Calculated properties

* Nb3Ta4 [P6/mmm], ε_biax = -1.2% in the (0001) plane: PBEsol lowest optical phonon frequency at Γ (imaginary shown as negative) 81.74 1/cm
* Bi2GeSb2Te7 [P-3m1]: rVV10 lowest optical phonon frequency at Γ (imaginary shown as negative) 14.90 1/cm
* CuSbTe [C2/c]: PBEsol lowest optical phonon frequency at Γ (imaginary shown as negative) 32.85 1/cm
* ScSbNi2O6 [R3], ε_biax = -0.5% in the (11-20) plane: SevenNet-l3i5 (machine-learned potential) (remark: not the ground state) lowest optical phonon frequency at Γ (imaginary shown as negative) 155.6 1/cm
* NiIrSi4 [R-3m]: PBEsol lowest optical phonon frequency at Γ (imaginary shown as negative) 80.96 1/cm, phonon-limited in-plane resistivity ρ_ab at room temperature 15.56 μΩ cm, c-axis ρ_e-ph at room temperature 18.83 μΩ cm, λ_ep 0.376, electron mean free path at room temperature 11.05 nm
* Rb4I3BrF4 [Amm2], ε_[001] = +0.5%, uniaxial: PBEsol lowest optical phonon frequency at Γ (imaginary shown as negative) 33.07 1/cm, average high-frequency dielectric constant 3.048, long-wavelength index of refraction (isotropic average) 1.746
* CdGaAlSSe3 [P1]: SevenNet-0 (machine-learned potential) lowest optical phonon frequency at Γ (imaginary shown as negative) 60.01 1/cm
* Hf2Nb2CN2 [Imm2]: PBEsol lowest optical phonon frequency at Γ (imaginary shown as negative) 127.3 1/cm
* ScKO2 [P63/mmc]: LDA lowest optical phonon frequency at Γ (imaginary shown as negative) 81.43 1/cm, average high-frequency dielectric constant 3.970, long-wavelength index of refraction (isotropic average) 1.992, extraordinary minus ordinary refractive index -0.173
* NbHf2CN2 [Imm2]: PBEsol lowest optical phonon frequency at Γ (imaginary shown as negative) 132.6 1/cm, λ_ep 0.815, electron mean free path at room temperature 3.684 nm
* CaPdAg4 [F-43m], -1% biaxial strain in the (111) plane: PBEsol lowest optical phonon frequency at Γ (imaginary shown as negative) 30.98 1/cm
* HfSn2O6 [P-31m], +2.4% uniaxial strain along [0001]: N12 lowest optical phonon frequency at Γ (imaginary shown as negative) 105.5 1/cm, average high-frequency dielectric constant 4.364, long-wavelength index of refraction (isotropic average) 2.089, extraordinary minus ordinary refractive index -0.040